Hg3In3As2PSe3 (Cm), +4.5% biaxial strain in the (010) plane
functional: optPBE-vdW
volume: 31.7 Å³ per atom